Calculated properties

Compound & Space group & Case & Theory & Remark & Result \\
\hline
Ag1 Al7 & R-3m, no. 166 & neutral H in an interstitial position (H_i), 32-site supercell & r2SCAN & - & average DOS within approximately ±0.4 eV of the Fermi level 0.316 states/eV per atom \\
C1 Hf3 N4 Zr2 & C2/m, no. 12 & neutral C antisite on the N site (CN) (next to 6 Hf), supercell size: 30 atoms, reference: pure elements & r2SCAN & doubtful: it includes the strain energy of another functional's geometry & defect formation enthalpy ΔH_f 1.18 eV \\
Ca1 Ga1 Ge1 Pd2 & P4/nmm, no. 129 & - & HSE06 & - & calculated energy gap 0.00 eV \\
Ag1 S1 Sc1 Se2 Sr1(110) surface & Cmcm, no. 63 & slab thickness = 3.8 Å & HISS & - & calculated energy gap 2.29 eV \\
Zr2CuSi4 & Cmcm & (001) surface, 7.3 Å film & PET-OMat-S (machine-learned potential) & - & surface energy γ 1.67 J m-2 \\
Cu3 Mn1 N1 & Pm-3m, no. 221 & - & PET-OMat-S (machine-learned potential) & - & enthalpy of mixing ΔH_mix from the Pm-3m end members Cu4N and Mn4N 271.9 meV atom⁻¹ \\
As2 Ge2 Te5 & P-3m1, no. 164 & Be at the As position (BeAs), on 1 of 8 sublattice sites & r2SCAN+rVV10 & - & substitution energy -0.26 eV \\
Hf1 Si1 Ti1 & P-62m, no. 189 & - & PET-OMat-S (machine-learned potential) & - & Voigt–Reuss–Hill shear modulus 74.17 GPa; VRH Young's modulus 188.6 GPa; C11 230.9 GPa; C12 85.86 GPa; C13 104.6 GPa; C33 188.8 GPa \\
Ir2AuZn3 & C2/m & In substituting for Zn (8-fold site), 1 in 12 & PBEsol & - & substitution energy 0.70 eV \\
Al1 Cl6 Fr2 Na1 & Fm-3m, no. 225 & - & BEEF-vdW & - & calculated maximum bandgap in the neighbourhood of the Fermi energy 3.979 eV; calculated E_gap (HOMO-LUMO) 3.979 eV \\
Al6 Co2 Ni3 Pt1(100) surface & P2/m, no. 10 & slab thickness = 18.3 Å & PET-OMat-S (machine-learned potential) & - & surface energy γ 1.67 J m-2 \\
WSTe & - & neutral S-on-W antisite (6-fold site) in a sheet, 36-atom cell & PBEsol & - & ionization potential (IP) 4.74 eV \\
Li1 Rh1 Se2(10-10) surface & P-3m1, no. 164 & slab thickness = 13.0 Å & r2SCAN & - & conduction band minimum below the vacuum level 5.07 eV \\
Ta1 Ti2 & P2_1/m, no. 11 & Nb at the Ti position (NbTi) (site 1 of 8), on 1 of 32 sublattice sites & PBEsol & - & substitution energy -0.02 eV \\
Au1 Ba4 Sr1(110) surface & P2_1/m, no. 11 & slab thickness = 10.6 Å & MS0 & - & work function 2.36 eV \\
Nb4VGe3 & I4/mcm & (100) surface, 10.0 Å film & HSE12s & - & calculated energy gap 0.00 eV \\
Mo1 Pt1 S6 Sn1 & P312, no. 149 & two-dimensional structure, 1L & rVV10 & doubtful: the cells may differ in a second way, such as a distortion that only some of them made, so their differences needn't come from the stated change & ionization potential (IP) 6.13 eV \\
Au8 In1 & C2/m, no. 12 & - & PET-MAD-S 1.6 (machine-learned potential) & - & Voigt–Reuss–Hill shear modulus 17.68 GPa; VRH Young's modulus 50.37 GPa; Voigt-Reuss-Hill Poisson ratio ν_VRH 0.424; polycrystalline P-wave velocity 2.801 km/s; isotropic aggregate V_S 1.016 km/s; Debye temperature from elastic constants 130.6 K \\
Pb3Sn3Se2Te4 & Cm & neutral Pb-on-Te antisite (site 2 of 4), 36-atom cell, from the pure elements & r2SCAN & doubtful & defect formation enthalpy ΔH_f 1.85 eV \\
Co5 Fe2 Ni4 Pd1 & C2/m, no. 12 & - & PET-OMat-S (machine-learned potential) & - & isotropic aggregate V_S 3.007 km/s; Debye temperature from elastic constants 444.1 K \\
SnAs & I4mm & (100) surface, 5.9 Å film & PBEsol & - & surface energy γ 0.70 J m-2 \\
Ga3 Nb4 Ta1(101) surface & I4/mcm, no. 140 & slab thickness = 11.3 Å & r2SCAN & - & surface energy γ 2.29 J m-2 \\
Ag1 Cd1 Cu1 Se4 Sn1 & C2, no. 5 & - & HSE06 & doubtful: it includes the strain energy of another functional's geometry & enthalpy of mixing ΔH_mix from the I-42m end members Cu2CdSnSe4 and Ag2CdSnSe4 0.300 meV atom⁻¹ \\
NbW3S4Se4 & P-6m2 & neutral W-on-Se antisite (site 2 of 2), 36-atom cell & r2SCAN+rVV10 & - & average DOS within approximately ±0.4 eV of the Fermi level 0.259 states/eV per atom \\